DFT results

PBE gives strontium on the rubidium site in cesium rubidium chloride CsRbCl2 (P4/mmm) (+2% (001) epitaxial strain, dopant fraction 1/8) a substitution energy of 1.46 eV.
r2SCAN predicts that a neutral arsenic monovacancy in K2GeAs2 (Ibam) (periodic cell with 30 atoms) has a net spin moment of the cell of 1 μB and a largest spin moment on one atom of 0.083 μB.
PBE+D3(BJ) predicts that a two-dimensional (2D) nanosheet of CuTe2Cl (P21/c) (N = 2 layers) has an ionization potential of 5.03 eV.
r²SCAN+rVV10 predicts that a (11-20)-oriented surface of NiAl3 intermetallic (R-3m) (8.6 Å thin film) has a work function of 4.29 eV.
MACE-MPA-0 (machine-learned potential) gives selenium on the phosphorus site in GaAlNP (Pmm2) (1/8 substitution) a substitution energy of -0.21 eV.
LDA gives a (0001)-oriented surface of hcp Ag (7.2 Å thin film) (remark: doubtful: it includes the strain energy of another functional's geometry) a surface energy of 1.17 J/m². In experiments on Ag (Fm-3m), the mean surface energy is 1.14 J/m² (crystal-vapour).
PBE predicts that bismuth on the sulfur site in marcasite FeS2 (+2% (001) epitaxial strain, dopant fraction 1/16) (remark: doubtful: the moment doesn't fit the electron count, so bands are partly filled on this k-mesh) has a net spin moment of the cell of 0.842 μB and a largest spin moment on one atom of 0.242 μB.
PBE predicts that bromine on the oxygen site (site 2 of 3) in zirconium titanium oxide ZrTi3O8 (C222) (1/24 substitution) has a lattice constant a of 5.553 Å, a lattice constant b of 10.08 Å, a lattice constant c of 5.568 Å, a mean distance from the doped site to its 3 nearest neighbours of 2.553 Å and a change in volume per atom of 4.332 %.
PBE gives a neutral O vacancy (site 4 of 8) in MgZnAl4O8 (Cm) (28-atom cell) a mean outward shift of the defect site's first shell of neighbours of -0.078 Å and a largest shift of a host atom of 0.352 Å.
PBEsol predicts that a (001)-oriented surface of silver phosphide AgP2 (P21/c) (14.2 Å thin film) has an electron affinity of 4.99 eV.
PBE+D3(BJ) predicts that a sheet of Zr3TiSe8 (Pmm2) (1 layer) (remark: doubtful) has an ionization potential of 5.60 eV.
LDA gives a (11-20)-oriented surface of Mg2AsI (P3m1) (6.2 Å thin film) an ionization potential of 5.06 eV.